wurtzite gallium nitride, Ga self-interstitial (Ga_i), charge +2, spin 1/2, about C3v symmetry, nucleus: N with 5 Ga at 1.95 to 2.23 Å, 1.95 Å from the atom with the most spin, mean of 3 alike by DD-PBE0 on HSE06 geometries → isotropic ¹⁴N hyperfine coupling a 33.6 MHz, axial ¹⁴N hyperfine coupling b (A∥ = a + 2b) 3.34 MHz, quadrupole coupling eQVzz/h of ¹⁴N 0.71 MHz, net spin on the atom (in its Voronoi cell) 0.070 electrons
h-boron nitride, N vacancy (V_N), at the measured lattice, charge 0, spin 1/2, about Cs symmetry, nucleus: N with 3 B at 1.44 to 1.46 Å, 1.44 Å from the atom with the most spin, mean of 2 alike by HSE06 → isotropic ¹⁴N hyperfine coupling a 5.34 MHz, axial ¹⁴N hyperfine coupling b (A∥ = a + 2b) 0.84 MHz, quadrupole coupling eQVzz/h of ¹⁴N 0.58 MHz, field-gradient asymmetry η 0.86, net spin on the atom (in its Voronoi cell) 0.010 electrons, net s spin on the atom (in its PAW sphere) 0.002 electrons
beta-silicon nitride (space group P6_3/m), substitutional Sb impurity at the N site (Sb_N), charge -3, spin 1/2, on the N site with 3 Si at a mean 1.74 Å, about C1 symmetry, nucleus: N with 3 Si at 1.71 to 1.78 Å, 4.25 Å from the atom with the most spin by HSE06 (remark: this charge is never the stable one) → isotropic ¹⁴N hyperfine coupling a 14.5 MHz, axial ¹⁴N hyperfine coupling b (A∥ = a + 2b) 1.85 MHz, quadrupole coupling eQVzz/h of ¹⁴N -2.22 MHz, field-gradient asymmetry η 0.14, net spin on the atom (in its Voronoi cell) 0.042 electrons, net s spin on the atom (in its PAW sphere) 0.005 electrons
Si2N2O (space group Cmc21), Fe on Si's site, charge -2, spin 2, about C1 symmetry, nucleus: N with 2 Si at 1.64 Å and 1 Fe at 1.98 Å, 1.98 Å from the atom with the most spin by HSE06 → isotropic ¹⁴N hyperfine coupling a 2.30 MHz, axial ¹⁴N hyperfine coupling b (A∥ = a + 2b) 0.57 MHz, quadrupole coupling eQVzz/h of ¹⁴N 1.04 MHz, field-gradient asymmetry η 0.50, net spin on the atom (in its Voronoi cell) 0.054 electrons, net s spin on the atom (in its PAW sphere) 0.003 electrons
2H-aluminum nitride, substitutional Ge impurity at the N site (Ge_N), charge +2, spin 3/2, about C3v symmetry, nucleus: N with 4 Al at 1.86 to 1.90 Å, 2.96 Å from the atom with the most spin, mean of 3 alike by r2SCAN on HSE06 geometries (remark: in a test radical the isotropic part was over 25% off the all-electron value) → isotropic ¹⁴N hyperfine coupling a 6.74 MHz, axial ¹⁴N hyperfine coupling b (A∥ = a + 2b) 1.90 MHz
3C-SiC (space group F-43m), N on C's site next to a vacancy of C, 3C polytype, charge 0, spin 1/2, about Cs symmetry, nucleus: N with 3 Si at 1.79 to 1.80 Å, part of the defect, 3.63 Å from the atom with the most spin by HSE06 → isotropic ¹⁴N hyperfine coupling a -2.72 MHz, axial ¹⁴N hyperfine coupling b (A∥ = a + 2b) -0.20 MHz, quadrupole coupling eQVzz/h of ¹⁴N -2.06 MHz, field-gradient asymmetry η 0.02, net spin on the atom (in its Voronoi cell) -0.006 electrons, net s spin on the atom (in its PAW sphere) -0.001 electrons
alpha-quartz SiO2 (space group P3221), N on O's site next to N on O's site, charge -1, spin 1/2, about C1 symmetry, nucleus: N with 2 Si at 1.63 to 1.64 Å, part of the defect, 2.68 Å from the atom with the most spin by r2SCAN on HSE06 geometries (remark: HSE06, which gave the structure, may spread the hole too far; in a test radical the isotropic part was over 25% off the all-electron value) → isotropic ¹⁴N hyperfine coupling a 17.3 MHz, axial ¹⁴N hyperfine coupling b (A∥ = a + 2b) 18.6 MHz
bixbyite In2O3 (space group Ia-3), N on O's site next to Si on In's site, charge +3, spin 1/2, on the In site with 6 O at a mean 2.19 Å, about C1 symmetry, nucleus: N with 1 O at 1.36 Å and 1 Si at 1.79 Å, part of the defect and with the most spin by DD-PBE0 on HSE06 geometries → isotropic ¹⁴N hyperfine coupling a 31.5 MHz, axial ¹⁴N hyperfine coupling b (A∥ = a + 2b) 37.2 MHz, quadrupole coupling eQVzz/h of ¹⁴N -5.16 MHz, net spin on the atom (in its Voronoi cell) 0.717 electrons
monoclinic ZrO2 (space group P21/c), interstitial N, charge -2, spin 1/2, about C1 symmetry, nucleus: N with 3 Zr at 2.12 to 2.18 Å and 2 O at 2.20 to 2.42 Å, part of the defect and with the most spin by PBEsol on HSE06 geometries (remark: this charge is never the stable one) → isotropic ¹⁴N hyperfine coupling a 15.1 MHz, axial ¹⁴N hyperfine coupling b (A∥ = a + 2b) 30.1 MHz, quadrupole coupling eQVzz/h of ¹⁴N 4.57 MHz, net spin on the atom (in its Voronoi cell) 0.658 electrons
monoclinic hafnia, N–H defect pair (N_i–H_i), charge +1, spin 1/2, about C1 symmetry, nucleus: N with 1 H at 1.05 Å, 1 O at 1.35 Å and 4 Hf at 2.18 to 2.83 Å, part of the defect and with the most spin by DD-PBE0 on HSE06 geometries (remark: this charge is never the stable one) → isotropic ¹⁴N hyperfine coupling a 29.7 MHz, axial ¹⁴N hyperfine coupling b (A∥ = a + 2b) 38.2 MHz, net spin on the atom (in its Voronoi cell) 0.622 electrons